H-terminated Si(111) (one H per top Si atom) with 7.8 H per nm² replaced by I (A = 1.15 nm² per surface cell) was studied in r2SCAN+rVV10, where its number of back bonds broken in the simulation cell equals 0.0.
bare NiAl(110) following bromine adsorption, 13.0 × 10¹⁴ cm⁻² Br added (A = 0.92 nm² per surface cell) was studied in r2SCAN+rVV10 (remark: a rebuilt layer, which a real surface needn't reach), where its number of back bonds broken in the simulation cell equals 12.
Within r2SCAN+rVV10, α-cristobalite SiO2(101) with 4.9 single silanols per nm², after adsorbing 0.6 HCl per nm² (1.63 nm² cell) is found to have a number of back bonds broken in the simulation cell of 0.0.
Within r2SCAN+rVV10, the Mo(110) surface carrying 4.8 adsorbed bromine atoms per nm², with no termination before adsorption (A = 0.84 nm² per surface cell) is found to have a number of back bonds broken in the simulation cell of 0.0.
bare buckled-dimer Ge(100), p(2×2) cell, following nitrogen adsorption to 3.1 × 10¹⁴ cm⁻² (A = 1.28 nm² per surface cell) was studied in r2SCAN+rVV10 (remark: a rebuilt layer, which a real surface needn't reach), where its number of back bonds broken in the simulation cell equals 7.
bare RuAl(110) following hydrogen adsorption, 4.0 × 10¹⁴ cm⁻² H added (A = 1.00 nm² per surface cell) was studied in r2SCAN+rVV10 (remark: r2SCAN+rVV10's magnetism here may be an artefact), where its number of back bonds broken in the simulation cell equals 0.0.
Within r2SCAN+rVV10, amorphous InGaZnO4 with 7.7 HBr nm⁻² adsorbed on the clean surface (A = 1.16 nm² per surface cell) (remark: a rebuilt layer, which a real surface needn't reach; one patch of a glass that a learned potential made) is found to have a number of back bonds broken in the simulation cell of 13.
originally bare RuO2(110) in which 7.7 O per nm² were replaced by 2 Cl apiece (A = 1.18 nm² per surface cell) was studied in r2SCAN+rVV10 (remark: a rebuilt layer, which a real surface needn't reach; its electronic state is in doubt), where its number of back bonds broken in the simulation cell equals 3.
the Al(111) surface carrying 7.3 adsorbed nitrogen atoms per nm², with no termination before adsorption (A = 0.83 nm² per surface cell) was studied in r2SCAN+rVV10 (remark: a rebuilt layer, which a real surface needn't reach), where its number of back bonds broken in the simulation cell equals 9.
Within r2SCAN+rVV10, TaN(100) slab (cubic polymorph), initially bare, with O surface coverage of 15.6 atoms per square nanometre (A = 0.77 nm² per surface cell) (remark: a rebuilt layer, which a real surface needn't reach; r2SCAN+rVV10's magnetism here may be an artefact; the slab may be too thin; the starting surface has a lower form) is found to have a number of back bonds broken in the simulation cell of 20.
Within r2SCAN+rVV10, a rearranged form of bare monoclinic HfO2(001), after adsorbing 2.8 HBr per nm² (1.05 nm² cell) is found to have a number of back bonds broken in the simulation cell of 0.0.
Within r2SCAN+rVV10, the initially clean α-MoO3(010) surface after adsorption of 5.4 HF molecules per nm² (A = 1.29 nm² per surface cell) (remark: a rebuilt layer, which a real surface needn't reach; the slab may be too thin) is found to have a number of back bonds broken in the simulation cell of 6.